orthorhombic ordered Hf0.5Ti0.5Si (Pmn2_1) by HSE06 => calculated E_g^SOC 0.00 eV
K2CaHgSb2 (Ibam) by r²SCAN+rVV10 => formation energy from the elements -0.68 eV/atom
monoclinic Pd6Ag3Ga (P2_1/m) by r2SCAN => density of states at the Fermi level 0.44 per eV per atom
monoclinic Pt7Zn3 (C2/m) by r2SCAN => C_abs/V of a small sphere in water (400–700 nm) 13 μm²/μm³, C_abs/V of a small sphere in water (700–1350 nm) 3.8 μm²/μm³